First-principles data

Calculations on Cd4HgTeSSe3 (space group Pm) with Stillinger-Weber (force field) yield an incompressibility of 52 GPa.

With DFT (PBEsol), we obtain for a (001) film of Y5AuTe4 (about 9 Å thick (on the ordered crystal's own axes), with Sc for the outermost Y) a mean NN distance of 2.836 Å, a separation of the outermost nuclei along the surface normal of 6.272 Å and a nearest-neighbor distance between a substituted site and the rest of the film of 2.610 Å.

Calculations on neutral interstitial titanium in HfTiNi2Ge4 (space group P4mm) (calculated in a cell of 32 atoms) with SCAN+rVV10 yield a D(E) averaged from about 0.4 eV below to about 0.4 eV above EF of 0.626 states/eV per atom.

With SevenNet-0 (machine-learned potential), we obtain for neutral yttrium on the antimony site in YGa2Sb (space group P4/mmm) (relative to the pure elements, supercell of 32 atoms) a defect formation enthalpy ΔHf of -0.29 eV.

Calculations on gallium substituting for aluminum (site 2 of 2) in Ag3CuAl2 (space group P3m1) (1 out of 8) with DFT (PBEsol) yield a substitutional energy of 0.06 eV.

With r2SCAN meta-GGA, we obtain for Hf2Pt3Se5Te5 (space group Cm) a D(E) averaged from about 0.4 eV below to about 0.4 eV above EF of 0.283 states/eV per atom.

Calculations on Cs4RuO4 (100) (space group I4/m) (12.8 Å slab) with HSE06 hybrid DFT (remark: not the ground state) yield a magnetic moment per atom of 0.22 μB/atom.

With HSE06 hybrid DFT, we obtain for Ga8As5SeSb2 (space group C2) (distant pair) (remark: doubtful: it includes the strain energy of another functional's geometry) a pair binding energy (negative = bound) of -0.050 eV.